Formula; Symmetry; System; Method; Remark; Surface energy [J/m²]
Ba6NiHf5O18; R-3m; (10-11) surface, no spin; r²SCAN+rVV10; -; 1.45
cubic HgCdIn4Se8; F-43m; (110) slab; r2SCAN; may be polar; 0.38
pyrite-type PtN2; -; (110) slab; r2SCAN; may be polar; 2.79
rhombohedral Co2GaRh3S8; R-3m; (0001) slab; r²SCAN+rVV10; -; 1.02